{"formula": "bare Mo(110) vs. bare amorphous Al2O3", "case": "initial uptake of bis(ethylbenzene)molybdenum with no inhibitor, precursor pressure of 10 Pa", "xc": "transition-state theory on optB88-vdW//r2SCAN+rVV10 (no better than guessing on published processes)", "remark": "r2SCAN+rVV10 missed its lab check on sticking probabilities; first steps on ideal surfaces, not a film's selectivity; one patch of a glass that a learned potential made; this approach missed its lab check on selectivity; uptake on Mo(110) may be too high; uptake on bare Al2O3 is rough", "log₁₀ of the Mo(110)-to-bare Al2O3 uptake rate ratio at 150 °C": 0.0, "log₁₀ of the Mo(110)-to-bare Al2O3 uptake rate ratio at 350 °C": 3.6}